Calculated properties

film of Sb2TeSe2(0001) on ZnTe(110) by r²SCAN+rVV10 => interface dipole 0.01 eV
film of CuAl(11-2) on SiO2(100) (I-42d) by r²SCAN+rVV10 => interface dipole -0.65 eV
ZrS3 on SnS2 by r²SCAN+rVV10 => interface dipole -0.064 eV
I-42d ZnSnP2(101) on I-42d ZnGeP2(101) by r²SCAN+rVV10 => interface dipole -0.37 eV